Computed values

NbPd (space group P4/mmm) | PET-OMAD-S (machine-learned potential) | E_form: -0.3 eV per atom